Calculated properties

When CrWCo10 [No. 8] is calculated with r2SCAN meta-GGA (remark: doubtful), the mean distance from Cr to its 12 nearest neighbours is 2.525 Å and the mean distance from W to its 12 nearest neighbours is 2.553 Å.
We ran r2SCAN meta-GGA on ScCr2W3 [Cm] and found that its mean distance from Cr to its 12 nearest neighbours is 2.783 Å and its mean distance from W to its 12 nearest neighbours is 2.818 Å.
When Cr5Ir4 [I4/mmm] is calculated with r2SCAN meta-GGA, the mean distance from Cr to its 12 nearest neighbours is 2.624 Å.
When ScCr3W2 [No. 8] is calculated with r2SCAN meta-GGA, the mean distance from Cr to its 12 nearest neighbours is 2.750 Å and the mean distance from W to its 12 nearest neighbours is 2.765 Å.
When Cr3FeCo8 [No. 8] is calculated with DFT (PBEsol), the mean distance from Cr to its 12 nearest neighbours is 2.429 Å and the mean distance from Fe to its 12 nearest neighbours is 2.422 Å.